Simulation summary

GaNb5 (P2/m)
functional: HSE06 hybrid DFT
density of states within about 0.4 eV of the Fermi level: 0.714 states/eV per atom

V3GeS8 (Immm)
functional: DFT (PBEsol)
density of states within about 0.4 eV of the Fermi level: 0.653 states/eV per atom
spin polarisation near the Fermi level: 8.57 %
highest zone-centre vibration of the computed cell: 441.8 cm⁻¹
largest spin moment on one atom: 0.473 μB

AgBrCl (P2/m)
functional: rVV10
density of states within about 0.4 eV of the Fermi level: 0.665 states/eV per atom

Ge3TeSe8 (R-3m), in the unit cell of Sn3TeSe8
functional: r2SCAN-L
density of states within about 0.4 eV of the Fermi level: 0.289 states/eV per atom

CsCl-type LaIn (Pm-3m)
functional: HSE06 hybrid DFT
density of states within about 0.4 eV of the Fermi level: 0.424 states/eV per atom

HfSnS2Se2 (P-1)
functional: r2SCAN meta-GGA
density of states within about 0.4 eV of the Fermi level: 0.135 states/eV per atom

Y4GaInSb6 (Cm)
functional: HISS
density of states within about 0.4 eV of the Fermi level: 0.119 states/eV per atom

Nb2W4C3Si3 (P3m1)
functional: HSE06 hybrid DFT
density of states within about 0.4 eV of the Fermi level: 0.320 states/eV per atom

NbZr5C2N4 (Amm2)
functional: HSE06 hybrid DFT
density of states within about 0.4 eV of the Fermi level: 0.423 states/eV per atom

Al2ScYGe2 (Pm)
functional: r2SCAN+SOC
density of states within about 0.4 eV of the Fermi level: 0.298 states/eV per atom
energy of mixing from ScAlGe and YAlGe in the Cmcm structure: 17.62 meV/atom

AgZr2Ti (Cmmm)
functional: r2SCAN meta-GGA
density of states within about 0.4 eV of the Fermi level: 0.838 states/eV per atom
highest zone-centre vibration of the computed cell: 243.7 cm⁻¹

Al2In4N3P3 (C222), in the unit cell of Ga4Al2N3P3
functional: r2SCAN meta-GGA
density of states within about 0.4 eV of the Fermi level: 0.125 states/eV per atom